Within r²SCAN+rVV10, one W atom on defect-free freestanding single-layer 1H-WSe2 (where it lands) is found to have a Bader charge of W of 0.42 e, a Hirshfeld moment of W of 4.31 μB, a net spin moment of 6 μB, a shortest W-Se distance of 2.57 Å and a shortest W-W distance of 3.26 Å. A W atom (bonded to 10 W at 2.56 to 3.27 Å; in the electrode's outer plane) in a stack of monoclinic HfO2(010) between W(110) electrodes was studied in r2SCAN (remark: one small model of the interface), where its Bader charge of W (ground state) equals -0.06 e.